Simulation summary

DD-PBE0 on HSE06 geometries gives the Zr-O pair (Zr_{La}–O_{i}) in A-La2O3 (charge 0, spin 1/2, about Cs symmetry, nucleus: La with 8 O at 2.38 to 2.98 Å, 2.98 Å from the atom with the most spin, mean of 2 alike) (remark: this charge is never the stable one; the isotropic part lacks core polarization) an isotropic HFCC for lanthanum-139 of -17.6 MHz and an anisotropic HF constant b of ¹³⁹La (defined by A∥ = a + 2b) of -1.27 MHz.